[r2SCAN + harmonic transition-state theory] Ni₃Al (trinickel aluminide) (Pm3̄m), F interstitial migration, under 1 bar each of HF and H2, as if the solution stayed dilute and no compound formed (remark: not checked against measurements; run without spin, though r2SCAN would give the crystal moments): log10 of the permeability in atoms/(m s) (100 °C) = -36.4, log10 of the permeability in atoms/(m s) (400 °C) = -12.2, log10 of the permeability in atoms/(m s) (800 °C) = -1.0
[ωB97M-V/SMD//B3LYP-D4] the aqueous cleavage of the Si-Cl bond of Si(OH)3-Cl by water (helped by HF), 3 further explicit waters, etchant at 1 mol/L, direct path with no adduct (remark: this method missed its lab check): gas-phase electronic part of the Gibbs energy barrier at 25 °C = -17.0 kJ/mol, continuum solvation part of the Gibbs energy barrier at 25 °C = 4.3 kJ/mol, zero-point part of the Gibbs energy barrier at 25 °C = 8.9 kJ/mol, thermal enthalpy part of the Gibbs energy barrier at 25 °C = -1.8 kJ/mol, entropic (-TΔS) part of the Gibbs energy barrier at 25 °C = 56.9 kJ/mol
[r2SCAN+rVV10//rev-vdW-DF2] the reaction CHCHCHCCHCO* + O* → CCHCHCCHCO* + OH* on Ir(111) (remark: the same calculation in rev-vdW-DF2 missed its lab check): activation barrier from the separately adsorbed reactants = 1.93 eV
[r²SCAN] amorphous In2O3, In atom (bonded to 6 O; 3.97 Å from the defect) at an O vacancy holding two H (charge 0; as two H on metals; the missing O was bonded to 4 In; nearest metals In at 2.0 Å, In at 2.2 Å, In at 2.3 Å, In at 2.6 Å and In at 3.7 Å) (remark: such values missed their lab check, which had only other elements; a learned potential made the glass): quadrupole coupling C_Q of ¹¹⁵In = -116 MHz, field-gradient asymmetry η = 0.68
[DFT-LDA] polar o-Hf₀.₅Zr₀.₅O₂ with 3.12% of the cations replaced by Be and 1.56% of the O sites left vacant as compensation, (001) film at 0% biaxial strain, one quasi-random Zr16Hf15BeO63 cell, single domain, axis 1 the long one and 3 along the polarization as counted from fluorite (remark: not checked against measurements): piezoelectric constant e33 = -1.52 C/m², piezoelectric constant e31 = -1.02 C/m², piezoelectric constant e32 = -1.49 C/m², piezoelectric constant e15 = -0.13 C/m², piezoelectric constant e24 = 0.74 C/m²
[scalar-relativistic r2SCAN] isolated neutral B–Lu atom pair, lowest electronic state found, spin-unrestricted: net number of unpaired spins (0.15 Å apart) = 4, net number of unpaired spins (0.2 Å apart) = 4, net number of unpaired spins (0.25 Å apart) = 2, net number of unpaired spins (0.3 Å apart) = 2, net number of unpaired spins (0.35 Å apart) = 0.00, net number of unpaired spins (0.4 Å apart) = 0.00
[r2SCAN+rVV10] AlN(10-10), with one NH2 on each top Al and one H on each top N, gain peak (mostly the umbrella of CH3 bonded to Si) in the infrared difference spectrum (after less before, reacting groups only, field normal to the surface, 20 cm-1 line width) of the step N-H* + SiMe3(NMe2) → N-SiMe3* + HNMe2, 0.9 nm² cell (remark: the product may have lower forms): harmonic wavenumber = 1262 cm-1
[DD-PBE0] H_i defect in amorphous Ga-Zn oxide, cation ratio Ga:Zn = 1:1, 162-atom sample no. 3 (remark: a learned potential made the glass; not checked against measurements): transition level below conduction band (+1/-1, between each charge's most stable site, counting only the hydride at -1) = 0.46 eV, transition level below conduction band (+1/-1, between each charge's most stable site) = 0.46 eV
[LAK on r2SCAN geometries] a-In–Ga–Zn–O with cation ratio In:Ga:Zn = 1:1:2, O atom (bonded to 1 In and 2 Zn at 1.90 to 2.14 Å), defect-free, quenched sample 5 (remark: such values missed their lab check; a learned potential made the glass): quadrupole coupling C_Q of ¹⁷O = 3.44 MHz
[ωB97M-V//ωB97X-D3(BJ)] gaseous VO(OMe), name: methoxooxovanadium (remark: not checked against measurements): vertical electron affinity = 1.03 eV, adiabatic electron affinity = 1.22 eV, anion vertical detachment energy = 1.33 eV
[DD-PBE0 on HSE06 geometries] zinc-blende InP (F-43m), vacancy of In next to a vacancy of P, charge -1, spin 1/2, about C3v symmetry, nucleus: P with 4 In at 2.56 Å, 6.32 Å from the atom with the most spin, mean of 6 alike (remark: this charge is never the stable one; the isotropic part lacks core polarization): isotropic ³¹P hyperfine coupling a = 11.4 MHz, axial ³¹P hyperfine coupling b (A∥ = a + 2b) = 2.18 MHz
[B3LYP-D4/C-PCM with 12 explicit outer waters] [Sn(OH)(H₂O)₃]⁺ cation in water, seesaw, singlet: mean bond length from Sn to hydroxide = 2.110 Å, mean bond length from Sn to water = 2.434 Å, mean number of hydrogen bonds donated to the outer waters = 6, mean number of hydrogen bonds accepted from the outer waters = 3